DFT results

r²SCAN+rVV10 run on NaHgPaCl₆ (sodium mercury protactinium chloride) (P-31c, no. 163) finished: field gradient Vzz (Cl) = 3.64 ×10²¹ V/m², field gradient's asymmetry (Cl) = 0.58, quadrupole coupling size (Cl) = 7.20 MHz, highest NQR line (Cl) = 3.80 MHz
r2SCAN meta-GGA run on Ti-Fe-Co compound Ti₃Fe₂Co (P-3m1, no. 164) finished: site moments (Co) = 1.29 μB